Computed values

crystal & symmetry & system & method & remark & result \\
\hline
pair of neutral C and Cd atoms in vacuum & - & lowest electronic state found, head-on collision, by centre-of-mass energy & scalar-relativistic ωB97M-V & not checked against measurements & distance of closest approach at 1 eV 1.697 Å; distance of closest approach at 3 eV 1.562 Å; distance of closest approach at 10 eV 1.337 Å; distance of closest approach at 30 eV 1.092 Å; distance of closest approach at 100 eV 0.831 Å; distance of closest approach at 300 eV 0.626 Å \\
surface reaction Ta(CH$_3$O)$_3$(NH$_3$)(a) → Ta(CH$_3$O)$_3$(NH$_2$)(a) + H(a) on the N termination of ε-TaN(10$\bar{1}$1) & - & - & r²SCAN+rVV10//rev-vdW-DF2 & the same calculation in rev-vdW-DF2 missed its lab check & activation energy (E$_a$) relative to the adsorbed reactant state 0.47 eV \\
Zr5SiSb3 & P63/mcm & r2SCAN structure & r²SCAN with spin–orbit coupling & - & specific Sharvin conductance, (0001) plane 0.315 ×10¹⁵ S/m²; specific Sharvin conductance, (10$\bar{1}$0) plane 0.220 ×10¹⁵ S/m²; specific Sharvin conductance, (11$\bar{2}$0) plane 0.220 ×10¹⁵ S/m²; specific Sharvin conductance, (10$\bar{1}$1) plane 0.281 ×10¹⁵ S/m² \\
CH$_2$C(N)CH$_2$O + O → CH$_2$C(N)CHO + OH reaction with all species adsorbed on Cu(111) & - & - & r²SCAN+rVV10//rev-vdW-DF2 & the same calculation in rev-vdW-DF2 missed its lab check & E$_{act}$ vs. separately adsorbed reactants 1.23 eV \\
amorphous In-Ga-Zn oxide (In:Ga:Zn = 1:4:1) & - & O atom (bonded to 1 In and 2 Ga; 3.87 Å from the defect) at interstitial H (charge +1; as a hydroxyl; nearest metals Ga at 2.5 Å, Ga at 2.5 Å, Ga at 2.7 Å, Ga at 2.7 Å and Ga at 2.8 Å) & HSE06 on r²SCAN geometries & such values missed their lab check; a learned potential made the glass & oxygen-17 quadrupolar coupling C_Q 5.52 MHz \\
monoclinic ZrO$_2$ & - & substitutional S impurity at the O site, on the O site with 3 Zr neighbours at a mean 2.09 Å, net spin 0 μB at charge +4 and 1 μB at charge +3 & HISS & it has rearranged away from the named sites; one charge is never the lowest (negative U); a lower electronic state was found; such values missed their lab check & relaxation energy in charge state +4, from the equilibrium geometry of charge state +3 3.27 eV; relaxation energy in charge state +3, from the equilibrium geometry of charge state +4 1.79 eV \\
bare CoSi2(111), ending in a Si-Co-Si trilayer & - & C atom (in CH3; bonded to 3 H, and to Si of the surface) of reacted AlMe2(OiPr) (split into C4H10AlO (on Co and Si) and CH3 (on Si)), coverage 0.91 per nm² & r²SCAN+rVV10 & other products may be lower & carbon–hydrogen bond length 1.09 Å; bond length between adsorbate C and surface Si 1.89 Å; vertical distance above the highest heavy atom of the adsorbate-free surface 1.9 Å \\
4H-SiC & - & Ta in an interstitial position, net spin 0 μB at charge +3 and 1 μB at charge +2 & DD-r²SCAN & - & ΔQ (+3/+2) 1.97 amu^½ Å; largest shift in atomic position between the relaxed +3 and +2 charge states 0.13 Å \\
loss of CO from Ir(SiH$_3$)(CO)$_3$ to give Ir(SiH$_3$)(CO)$_2$ in the gas phase & - & - & B2GP-PLYP-D3(BJ)//ωB97X-D3(BJ) & not checked against measurements & bond dissociation energy D_0 1.74 eV \\
outward diffusion of H at the Ni/Si-terminated NiSi(111) surface & - & axes b < a < c, the most weakly bound atom of an adsorbed layer of 10.4 H atoms/nm² (8 per cell), with the others left on the surface, from its most stable site 2.15 to 4.3 Å deep to that up to 2.15 Å deep, no tunneling & r²SCAN+rVV10 + harmonic transition-state theory on rescaled rev-vdW-DF2 geometries and vibrations & not checked against measurements & rate constant at 200 °C expressed as log₁₀(k/s⁻¹) 8.7; rate constant at 300 °C expressed as log₁₀(k/s⁻¹) 9.5; rate constant at 400 °C expressed as log₁₀(k/s⁻¹) 10.0 \\
β-Si3N4 & P63/m & Mn on Si's site & r²SCAN with HSE06 band edges & a further charge may be stable; this method missed its lab check & highest thermodynamically stable charge state 1 e; lower limit of the stable charge states -2 e \\
amorphous InGaZnO$_4$ & - & O atom (bonded to 1 In and 2 Zn; 3.43 Å from the defect) at interstitial H (charge +1; as a hydroxyl; nearest metals In at 2.5 Å, Ga at 2.5 Å, Zn at 2.5 Å, In at 2.5 Å and In at 3.0 Å) & HSE06 on r²SCAN geometries & such values missed their lab check; a learned potential made the glass & oxygen-17 quadrupolar coupling C_Q 5.02 MHz \\
Os & P6$_3$/mmc, hexagonal & isolated [10$\bar{1}$0] nanowire with a diameter of 0.95 nm, made, 24 atoms per repeat, 300 K, current along the wire & PBEsol on rescaled r²SCAN geometries & not checked against measurements; functionals differ widely on its moments & Sharvin conductance 6.82 G₀; area-specific ballistic conductance G$_{bal}$/A 0.749 ×10¹⁵ S/m²; (G$_{bal}$/A)/(G$_{bal}$/A)_bulk 0.659; conductivity relative to bulk at the same constant relaxation time 0.191; G↑/(G↑ + G↓) in the ballistic limit (↑ = majority spin) 49 % \\
clean C54-TiSi$_2$(001) & - & C atom (in C3H9Si; bonded to 3 H and Si, and to Ti of the surface) of reacted SiHMe3 (split into C3H9Si (on Si and Ti) and H (on Si and Ti)), coverage 0.64 per nm² & r²SCAN+rVV10 & the thin slab distorts; the surface is metastable, as it has a lower form; other products may be lower & smallest bonded C–H distance 1.09 Å; largest bonded C–H distance 1.10 Å; carbon–silicon bond length 1.91 Å; bond length between adsorbate C and surface Ti 2.60 Å; vertical distance above the highest heavy atom of the adsorbate-free surface 2.6 Å \\
one Pt atom on free-standing intact monolayer h-BN under 2% biaxial tension & - & - & RPBE on r²SCAN+rVV10 geometries & the same calculation in r2SCAN+rVV10 missed its lab check & E$_b$ at the lowest-energy site, relative to the free atom (positive = bound) 1.14 eV; transition-state energy for penetration relative to the free atom 4.53 eV \\
model SiOCH: methylated a-SiO$_2$, 2.8 Si-CH$_3$ nm⁻², 1.4 OH nm⁻² & - & bis(cyclopentadienyl)ruthenium adsorbed, 1.45 nm² cell, gas at 10 Pa & transition-state theory on ωB97M-V//r²SCAN+rVV10 & not checked against measurements; one patch of a glass that a learned potential made; the slab may have a lower form & log10 of the equilibrium fractional coverage by the intact molecule at 250 °C, ignoring reactions -5.7 \\